DFT results

Formula; Space group; Theory; Result
YOI; P4/nmm; r2SCAN, averaged at 300 K; ⟨mh*⟩ 0.70 m₀
Mg5SiSb2; R-3m; r2SCAN+rVV10, averaged at 300 K; ⟨mh*⟩ 0.31 m₀
LiBa2CuH6; P4/mmm; a calculation of effective masses (r2SCAN on HSE06's structure, without spin-orbit coupling); "⟨mh*⟩ 0.35 m₀; electron DOS mass 0.60 m₀; lightest principal electron mass 0.51 m₀; heaviest principal electron mass 0.65 m₀; vertical energy gap from the conduction band edge to the next band up 0.08 eV; hole DOS mass 0.37 m₀"
In3AsSe3; P63mc; r2SCAN+rVV10, averaged at 300 K; ⟨mh*⟩ 0.74 m₀
thortveitite-type In2Ge2O7; -; a calculation of effective masses (r2SCAN on HSE06's structure, without spin-orbit coupling); "⟨mh*⟩ 3.30 m₀; electron DOS mass 0.27 m₀; lightest principal electron mass 0.26 m₀; heaviest principal electron mass 0.29 m₀; vertical energy gap from the conduction band edge to the next band up 4.61 eV; hole DOS mass 5.38 m₀"
CrI3; P63/mcm; r2SCAN+rVV10, averaged at 300 K; ⟨mh*⟩ 1.21 m₀
PbSb2O6-type SrSb2O6; -; r2SCAN, averaged at 300 K; ⟨mh*⟩ 5.27 m₀
BaCd2As2; P-3m1; r2SCAN+rVV10, averaged at 300 K; ⟨mh*⟩ 0.25 m₀
TlIn3Br4; Pmm2; r2SCAN, averaged at 300 K; ⟨mh*⟩ 0.37 m₀
InTeI; Cmc21; a calculation of effective masses (r2SCAN on HSE06+D3's structure, without spin-orbit coupling); "⟨mh*⟩ 0.59 m₀; electron DOS mass 0.23 m₀; lightest principal electron mass 0.17 m₀; heaviest principal electron mass 0.41 m₀; vertical energy gap from the conduction band edge to the next band up 0.71 eV; hole DOS mass 0.75 m₀"
Ca2SnO4; Pbam; r2SCAN, averaged at 300 K; ⟨mh*⟩ 3.02 m₀
Li6SrCa2O6; R-3; r2SCAN, averaged at 300 K; ⟨mh*⟩ 1.94 m₀
BaCdO2; Pnma; r2SCAN, averaged at 300 K; ⟨mh*⟩ 1.712 m₀
SbSeBr; Pnma; a calculation of effective masses (r2SCAN on HSE06+D3's structure, without spin-orbit coupling); "⟨mh*⟩ 0.69 m₀; electron DOS mass 0.97 m₀; r2SCAN electron effective mass mn* (minimum over directions) 0.23 m₀; heaviest principal electron mass 0.61 m₀; vertical energy gap from the conduction band edge to the next band up 0.46 eV; hole DOS mass 1.07 m₀"
α-HgS; -; r2SCAN+rVV10, averaged at 300 K; ⟨mh*⟩ 1.69 m₀
vacancy-ordered double perovskite Cs2SnI6; -; r2SCAN, averaged at 300 K; ⟨mh*⟩ 1.305 m₀